| Compound | Symmetry | Case | Theory | Remark | Highest optical phonon frequency at Γ [1/cm] |
|---|---|---|---|---|---|
| RuN2 | Pnnm | at 6 GPa | PET-OMAD-S (machine-learned potential) | without LO-TO splitting | 1008 |